First-principles data

compound & space group & case & method & substitution energy [eV] \\
\hline
O11SrTa4 & P6322 & C substitutional on O (site 3 of 3), 1 in 22 & DFT-r2SCAN & 8.57 \\